Simulation summary

HfTa8MoGa2 (Cccm), (111) surface / DFT (r2SCAN) / surface energy: 2.47 J/m²
AuSbTe (11-1) (C2/m, #12) / r²SCAN+rVV10 / surface energy: 0.41 J/m²
LaY3Rh3PtSbTe3 (100) (Amm2, #38) / DFT (r2SCAN) / surface energy: 1.07 J/m²
CaCu2Al (P63/mmc), (0001) surface / DFT (r2SCAN) / surface energy: 0.93 J/m²
C2ON2 (100) (Pbcn, #60) / DFT (r2SCAN) / surface energy: 0.42 J/m²
AgCd2AlS4 (101) (I-42m, #121) / DFT (r2SCAN) (remark: may be polar) / surface energy: 0.69 J/m²
Hf2Te3 (11-20) (R-3, #148) / r²SCAN+rVV10 / surface energy: 0.78 J/m²
CaRh2O4 (100) (Fd-3m, #227) / DFT (r2SCAN) (remark: may be polar) / surface energy: 1.45 J/m²
Ir5Sn6Bi (312) (I4mm, #107) / DFT (r2SCAN) / surface energy: 1.12 J/m²
germanium dibromide (101) (P42/mnm, #136) / DFT (r2SCAN) / surface energy: 0.01 J/m²
Tl2PdAs2Se5 (001) (C2/c, #15) / r²SCAN+rVV10 / surface energy: 0.28 J/m²
ReOs3 (10-10) (P63/mmc, #194) / DFT (r2SCAN) / surface energy: 3.50 J/m²
CuAuAs2Te2 (110) (Cc, #9) / DFT (r2SCAN) / surface energy: 0.23 J/m²
V2Ir2Ge7Si2 (010) (Imm2, #44) / DFT (r2SCAN) / surface energy: 1.40 J/m²
chalcopyrite ZnSiAs2 (I-42d), (102) surface / DFT (r2SCAN) / surface energy: 0.81 J/m²
Ba3Bi2O6 (I4/mmm), (101) surface / DFT (r2SCAN) / surface energy: 0.26 J/m²